Computed values

Task: estimate the r2SCAN result for the (11-25)[1-100] symmetric tilt grain boundary in hcp Hf (remark: a lower structure may exist; may depend on the cell's size).
Answer: shortest Hf-Hf distance 2.82 Å